DFT results

Q: What does r2SCAN meta-GGA give for CaNbSbO6 in Cm?
A: The average distance from the Ca site to its 6 nearest neighbors is 2.400 Å.

Task: estimate the HSE06 hybrid DFT result for CsAuZrF$_{6}$ in C2 (in the CsInZrF$_{6}$ lattice).
Answer: computed band-gap energy 3.7 eV

Task: estimate the HSE06 hybrid DFT result for AuBO$_{2}$ in Fmmm.
Answer: computed band-gap energy 2.5 eV

Task: estimate the PET-OMat-S (machine-learned potential) result for Ta2Ti2VN5 in P-6m2 (remark: without LO-TO splitting).
Answer: highest-frequency Γ mode without LO–TO splitting 634 cm^-1

Task: estimate the GGA-PBEsol result for cubic perovskite CaFeO$_{3}$.
Answer: lowest optical phonon frequency at Γ (imaginary shown as negative) 116.4 cm^-1

Task: estimate the GGA-PBEsol result for Hg2PbTeSSe in P21.
Answer: electron effective mass 0.29 m₀

Q: What does GGA-PBEsol give for Cu$_{2}$GaBS$_{4}$ in I$\bar{4}$ (uniaxially strained by +1.5% along [100])?
A: The volume is 16 Å3/atom.

Task: estimate the DFT-LDA result for Au$_{7}$Cu in Fm$\bar{3}$m.
Answer: density of states within about 0.2 eV of the Fermi energy 0.300 states/eV per atom

Task: estimate the GGA-PBEsol result for MoB$_{2}$ in I4$_{1}$/amd (in the TaB$_{2}$ lattice).
Answer: ρ$_{0λ}$ along c 10.42 10⁻¹⁶ Ω m²

Q: What does r2SCAN meta-GGA give for CuZnAlSe$_{3}$ in Cm?
A: The mass per unit volume is 4.937 g/cm^3, the average nearest-neighbor distance is 2.394 Å, the length of lattice vector a is 13.12 Å, the b lattice parameter is 3.963 Å, the c-axis lattice parameter is 5.622 Å and the β (conventional cell) is 115.3 deg.

Q: What does GGA-PBEsol give for Sc$_{6}$As$_{2}$PSe$_{3}$ in C2/m?
A: The B$_{0}$ is 95 GPa.

Q: What does TASK give for AlScO$_{3}$ in P2$_{1}$/m?
A: The computed direct band gap is 5.784 eV.